Simulation summary

[harmonic transition-state theory on r²SCAN+rVV10//rev-vdW-DF2] CH₂C(a) → CHC(a) + H(a) on the Ir(100) facet (remark: the same calculation in rev-vdW-DF2 missed its lab check on barriers): log10 of the forward rate constant in s⁻¹ at 200 °C = 10.1, log10 of the forward rate constant in s⁻¹ at 300 °C = 10.6, log10 of the forward rate constant in s⁻¹ at 400 °C = 10.9, log10 of the reverse rate coefficient in s⁻¹ per surface site at 300 °C, for unit coverages of the reacting species = 5.6
[harmonic transition-state theory on RPBE//rev-vdW-DF2] Ru(acac)3* ⟶ Ru(CH₃C(O)CHC(CH₂)O)(acac)2* + H* over Ru(0001) at a precoverage of 13.2 Al nm⁻², 1.59 nm² cell, acac: acetylacetonate (remark: the surface itself rearranges; the search may have missed a lower arrangement of the layer; may be too fast, as any rise to the separated fragments isn't counted; the reactant is unbound in this method, so this means little): log10 of the forward rate constant in s⁻¹ at 200 °C = 5.3, log10 of the forward rate constant in s⁻¹ at 300 °C = 6.6, log10 of the forward rate constant in s⁻¹ at 400 °C = 7.5
[harmonic transition-state theory on RPBE//rev-vdW-DF2] reaction Ni(CH2CHCH2)(Cp)* → Ni(CH2CHCH)(Cp)* + H* on Ni/Si-terminated NiSi(111) precovered with 7.8 Ni per nm², 1.16 nm² cell (remark: an adsorbed state may be short-lived; the barrier may be far too high, as the path may not begin at the reactant's lowest pose; may be too fast, as any rise to the separated fragments isn't counted): log10 of the forward rate constant in s⁻¹ at 200 °C = 5.3, log10 of the forward rate constant in s⁻¹ at 300 °C = 6.6, log10 of the forward rate constant in s⁻¹ at 400 °C = 7.6
[harmonic transition-state theory on rev-vdW-DF2] the reaction MoOBr* → MoO* + Br* on Mo/Si-terminated tetragonal MoSi2(110) (remark: this method missed its lab check on barriers): log10 of the forward rate constant in s⁻¹ at 200 °C = -6.0, log10 of the forward rate constant in s⁻¹ at 300 °C = -2.8, log10 of the forward rate constant in s⁻¹ at 400 °C = -0.5, log10 of the reverse rate coefficient in s⁻¹ per surface site at 300 °C, for unit coverages of the reacting species = 7.6
[harmonic transition-state theory on optB88-vdW//rev-vdW-DF2] the reaction MoCp2Cl2* + Al(CH3)3* → MoCp2Cl* + Al(CH3)3Cl* on Mo(110) (remark: the same calculation in rev-vdW-DF2 missed its lab check on barriers; the barrier may be far too high, as the path may not begin at the reactant's lowest pose; only an estimate, as no saddle converged): log10 k_fwd (s⁻¹ per site, unit coverages) at 200 °C = 7.9, log10 k_fwd (s⁻¹ per site, unit coverages) at 300 °C = 8.8, log10 k_fwd (s⁻¹ per site, unit coverages) at 400 °C = 9.5
[harmonic transition-state theory on RPBE//rev-vdW-DF2] the reaction NHN* → NH* + N* on Rh(100): log10 of the forward rate constant in s⁻¹ at 200 °C = 5.0, log10 of the forward rate constant in s⁻¹ at 300 °C = 6.4, log10 of the forward rate constant in s⁻¹ at 400 °C = 7.5, log10 of the reverse rate coefficient in s⁻¹ per surface site at 300 °C, for unit coverages of the reacting species = -1.9
[harmonic transition-state theory on r²SCAN+rVV10//rev-vdW-DF2] reaction Ru(tmm)(CO)3* → Ru(tmm)(CO)2* + CO* on Al-terminated RuAl(100) precovered with 14.9 Al per nm², 1.61 nm² cell, tmm: trimethylenemethane (remark: the same calculation in rev-vdW-DF2 missed its lab check on clean surfaces' barriers; the surface itself rearranges; an adsorbed state may be short-lived; the saddle has no imaginary mode on a rigid slab; the layer is metastable; may be too fast, as any rise to the separated fragments isn't counted): log10 of the forward rate constant in s⁻¹ at 200 °C = 12.1, log10 of the forward rate constant in s⁻¹ at 300 °C = 12.2, log10 of the forward rate constant in s⁻¹ at 400 °C = 12.3
[harmonic transition-state theory on r²SCAN+rVV10//rev-vdW-DF2] reaction Cu(hfac)(cod)* → Cu(cod)* + hfac* on Al-terminated θ-CuAl2(001) precovered with 21.9 Cu per nm², 1.83 nm² cell, cod: 1,5-cyclooctadiene, hfac: hexafluoroacetylacetonate (remark: the same calculation in rev-vdW-DF2 missed its lab check on clean surfaces' barriers; the surface itself rearranges; the layer rearranges into a lower form than its reference; an adsorbed state may be short-lived; it may split as it lands; the saddle has no imaginary mode on a rigid slab; counts from the reactant's rearranged layer; the layer is metastable; an earlier saddle may be higher; may be too fast, as any rise to the separated fragments isn't counted): log10 of the forward rate constant in s⁻¹ at 200 °C = 12.3, log10 of the forward rate constant in s⁻¹ at 300 °C = 12.3, log10 of the forward rate constant in s⁻¹ at 400 °C = 12.3
[harmonic transition-state theory on optB88-vdW//rev-vdW-DF2] the reaction Co(iPr-amd)2* → Co(iPr-amd)* + iPr-amd* on Co/Si-terminated CoSi2(110), iPr-amd: N,N'-diisopropylacetamidinate (remark: the same calculation in rev-vdW-DF2 missed its lab check on barriers; the surface itself rearranges; DFT didn't follow the whole path; further bonds break past the saddle): log10 of the forward rate constant in s⁻¹ at 200 °C = 8.2, log10 of the forward rate constant in s⁻¹ at 300 °C = 9.0, log10 of the forward rate constant in s⁻¹ at 400 °C = 9.6, log10 of the reverse rate coefficient in s⁻¹ per surface site at 300 °C, for unit coverages of the reacting species = -17.6, log10 γ at 300 °C, γ = reaction probability per gas-surface collision = 0.0
[harmonic transition-state theory on RPBE//rev-vdW-DF2] reaction Cu(CF2C(O)CHC(CF3)O)(cod)* → Cu(cod)* + CF2C(O)CHC(CF3)O* on Al/Cu-terminated η2-CuAl(001) (axes b < c < a), cod: 1,5-cyclooctadiene: log10 of the forward rate constant in s⁻¹ at 200 °C = 13.0, log10 of the forward rate constant in s⁻¹ at 300 °C = 13.1, log10 of the forward rate constant in s⁻¹ at 400 °C = 13.1, log10 of the reverse rate coefficient in s⁻¹ per surface site at 300 °C, for unit coverages of the reacting species = 4.8